According to r²SCAN+D3(BJ), a neutral Se vacancy (site 3 of 7) in In5Ga3TeSe7 [Pm] (32-atom cell) has a theoretical largest spacing between adjacent energy levels near the Fermi level of 0.632 eV and a theoretical HOMO-LUMO energy gap ΔEHL of 0.632 eV.

At the HSE12 level, the Ga(Bi)^{×} defect in Bi1 Ga1 O3 [Cm] (30-atom host supercell) shows a theoretical largest spacing between adjacent energy levels near the Fermi level of 4.246 eV and a theoretical HOMO-LUMO energy gap ΔEHL of 4.246 eV.

According to MACE-MPA-0 (machine-learned potential), the (110) surface of Fe1 Ir4 Ru1 [Pmmm] (slab thickness = 8.7 Å) has a surface formation energy of 2.35 J m-2.

According to DFT-LDA, Zr2CuAl5 [Pbam] has a density of states N(E) averaged over approximately EF ± 0.4 eV of 0.273 states/eV per atom.

According to GGA-PBEsol, a neutral Ga-on-As antisite (site 3 of 3) in Ga6PAs5 [P-4m2] (24-atom cell) has a theoretical HOMO-LUMO energy gap ΔEHL of 0.000 eV.

According to r²SCAN, the (100) surface of Ga2 Ni5 Si1 [I4/mmm] (slab thickness = 7.3 Å) has a density of states N(E) averaged over approximately EF ± 0.2 eV of 0.702 states/eV per atom.

At the GW (G0W0 from PBE) level, the (0001) surface of trigonal Na3InCl6 [P-31c] (12.4 Å film) shows a theoretical band gap of 7.17 eV.

According to HSE, Br1 I2 Na3 [Immm] has an atomic volume of 31.8 Å³ per atom.

According to SCAN+rVV10, a 2D form of Ge1 O6 Pd2 has an E_vac − E_CBM of 6.27 eV.

According to HSE06+D3(BJ), a 2D form of In1 Sb1 Te3 [Pnma] (layer number N = 1) has an E_vac − E_VBM of 5.21 eV.

According to r²SCAN, Rh8PbGe5Si2 [P1] (middle pair) has a density of states N(E) averaged over approximately EF ± 0.4 eV of 0.412 states/eV per atom.

At the r²SCAN level, the Zn(Cd) defect in cadmium(II) selenide [Fm-3m] (site fraction 1/16) shows a density of states N(E) averaged over approximately EF ± 0.4 eV of 0.247 states/eV per atom.